DFT results

When N replacing O adjacent to interstitial Cu in α-quartz SiO2 (charge -1, spin 1/2, about C1 symmetry, nucleus: O with 2 Si at 1.60 to 1.65 Å, 3.37 Å from the atom with the most spin) is calculated with HSE06 (remark: this charge is never the stable one), the ¹⁷O isotropic hyperfine coupling constant is -15.1 MHz, the anisotropic ¹⁷O hyperfine coupling constant b (A∥ = a + 2b) is -2.84 MHz, the CQ(¹⁷O) is -5.34 MHz, the electric field gradient asymmetry parameter is 0.45, the net unpaired spin inside the atomic Voronoi polyhedron is 0.019 electrons and the net s-electron spin within the atom's projector augmented-wave sphere is 0.002 electrons. When C replacing O in alpha-Al2O3 (charge -1, spin 1/2, about C2 symmetry, nucleus: O with 4 Al at 1.84 to 1.99 Å, 2.79 Å from the atom with the most spin, mean of 2 alike) is calculated with r²SCAN on HSE06 geometries (remark: in a test radical the isotropic part was over 25% off the all-electron value), the ¹⁷O isotropic hyperfine coupling constant is -3.94 MHz and the anisotropic ¹⁷O hyperfine coupling constant b (A∥ = a + 2b) is -2.00 MHz. We ran HSE06 on a vacancy of Hf next to interstitial H in HfSiO4 (space group I41/amd) (charge 0, spin 1/2, about C1 symmetry, nucleus: O with 1 Si at 1.63 Å and 2 Hf at 2.11 to 2.29 Å, 2.82 Å from the atom with the most spin) (remark: this charge is never the stable one) and found that its ¹⁷O isotropic hyperfine coupling constant is -4.25 MHz, its anisotropic ¹⁷O hyperfine coupling constant b (A∥ = a + 2b) is -4.20 MHz, its CQ(¹⁷O) is 3.05 MHz, its electric field gradient asymmetry parameter is 0.87, its net unpaired spin inside the atomic Voronoi polyhedron is 0.021 electrons and its net s-electron spin within the atom's projector augmented-wave sphere is 0.001 electrons. When interstitial Mo in monoclinic HfO2 (space group P21/c) (charge +1, spin 1/2, about C1 symmetry, nucleus: O with 4 Hf at 2.15 to 2.40 Å and 1 Mo at 2.20 Å, 2.2 Å from the atom with the most spin) is calculated with PBEsol on HSE06 geometries, the ¹⁷O isotropic hyperfine coupling constant is -1.65 MHz, the anisotropic ¹⁷O hyperfine coupling constant b (A∥ = a + 2b) is -2.53 MHz, the CQ(¹⁷O) is -2.35 MHz and the net unpaired spin inside the atomic Voronoi polyhedron is 0.023 electrons. We ran PBEsol on HSE06 geometries on Al on Ga's site next to N on O's site in InGaZnO4 (space group P2/m) (Ga and Zn ordered in rows, charge +2, spin 1/2, on the O site with 2 Ga and 2 Zn at a mean 1.99 Å, about Cs symmetry, nucleus: O with 1 N at 1.37 Å, 1 Al at 2.04 Å and 1 In at 2.23 Å, 1.37 Å from the atom with the most spin) and found that its ¹⁷O isotropic hyperfine coupling constant is -14.9 MHz, its anisotropic ¹⁷O hyperfine coupling constant b (A∥ = a + 2b) is -53.7 MHz, its CQ(¹⁷O) is -10.3 MHz and its net unpaired spin inside the atomic Voronoi polyhedron is 0.322 electrons. We ran HSE06 on N replacing O in HfZrO4 (space group Pc) (polar orthorhombic phase, Hf and Zr in alternate (001) planes, charge 0, spin 1/2, on the O site with 2 Hf and 1 Zr at a mean 2.11 Å, about C1 symmetry, nucleus: O with 2 Hf at 2.13 to 2.26 Å and 2 Zr at 2.13 to 2.28 Å, 2.84 Å from the atom with the most spin) (remark: this charge is never the stable one) and found that its ¹⁷O isotropic hyperfine coupling constant is -6.91 MHz, its anisotropic ¹⁷O hyperfine coupling constant b (A∥ = a + 2b) is -3.83 MHz, its CQ(¹⁷O) is -1.19 MHz, its electric field gradient asymmetry parameter is 0.60, its net unpaired spin inside the atomic Voronoi polyhedron is 0.023 electrons and its net s-electron spin within the atom's projector augmented-wave sphere is 0.001 electrons. When Ca replacing In in bixbyite In2O3 (space group Ia-3) (charge +1, spin 1, on the In site with 6 O at a mean 2.18 Å, about Ci symmetry, nucleus: O with 2 In at 2.15 to 2.23 Å and 1 Ca at 2.37 Å, with the most spin, mean of 2 alike) is calculated with DD-PBE0 on HSE06 geometries (remark: a lower, rearranged state exists), the ¹⁷O isotropic hyperfine coupling constant is -18.9 MHz, the anisotropic ¹⁷O hyperfine coupling constant b (A∥ = a + 2b) is -56.3 MHz, the CQ(¹⁷O) is -13.2 MHz and the net unpaired spin inside the atomic Voronoi polyhedron is 0.747 electrons.